Computed values

| formula | space group | case | theory | remark | result |
|---|---|---|---|---|---|
| Mg2C3 | C2/m | +3% biaxial strain in the (100) plane | WC | without LO-TO splitting | highest Γ-point phonon frequency 1717 cm^-1 |
| Ag4Cl3Br | I-42m, No. 121 | -1.5% uniaxial strain along [001] | GFN1-xTB (tight binding) | - | energy difference ΔE with respect to the unstrained lattice 0.194 meV per atom; σ_uniaxial (tensile > 0) -0.138 GPa |
| Ru2Al | P-3m1 | - | DFT (LDA) | not the ground state | net magnetic moment μ 0.29 μB/atom |
| GaAl2PAs2 | P3m1, No. 156 | +1.2% biaxial strain in the (0001) plane | DFT-PBEsol | - | calculated bandgap 1.20 eV |
| Mg3HgO4 | Imm2 | - | DFT-r2SCAN | - | average volume per atom 12.5 Å³/atom |
| BaGa | R-3m | -3% uniaxial strain along [11-20] | HISS | - | energy difference ΔE with respect to the unstrained lattice 6.383 meV per atom; σ_uniaxial (tensile > 0) -1.988 GPa |
| AgBC4PN3 | R3m, No. 160 | - | DFT-PBEsol | doubtful: the cell and its end members may not have kept one structure | ΔH_mix relative to AgBC4N4 (P-43m) and AgBC4P4 (P-43m) -27.57 meV per atom |
| AgZr2Sn | I4/mmm, No. 139 | - | r2SCAN-L | - | average DOS within approximately ±0.2 eV of the Fermi level 0.828 states/eV per atom; ⟨vF⟩ 3.463 10⁵ m/s |
| Ga4AsSb3 | P3m1, No. 156 | - | DFT-PBEsol | - | average DOS within approximately ±0.2 eV of the Fermi level 0.037 states/eV per atom |
| Cu2GeS2Se | Imm2, No. 44 | - | r2SCAN+D3(BJ)-ATM | - | formation energy per atom -0.42 eV atom⁻¹ |
| Pb3GeSi6 | R3m | - | DFT-PBEsol | - | average volume per atom 25.6 Å³/atom |
| Cu3Sn | P63/mmc, No. 194 | +2% biaxial strain in the (0001) plane, other dimensions held | DFT-r2SCAN | without LO-TO splitting | highest Γ-point phonon frequency 211 cm^-1 |
| Na2Li2Cl3Br | P4/mmm, No. 123 | - | BEEF-vdW | - | K0 26 GPa |
| RuCo3 | R-3m, No. 166 | - | HISS | - | average volume per atom 12.4 Å³/atom |
| Cd5Ag | P-6m2, No. 187 | - | DFT-PBEsol | - | bulk resistivity at room temperature 6.0 μΩ cm |
| MoPt2Au2 | P-3m1, No. 164 | +2% uniaxial strain along [1-100] | DFT-HSE06 | - | average DOS within approximately ±0.2 eV of the Fermi level 0.571 states/eV per atom; energy difference ΔE with respect to the unstrained lattice 3.621 meV per atom; σ_uniaxial (tensile > 0) 1.860 GPa |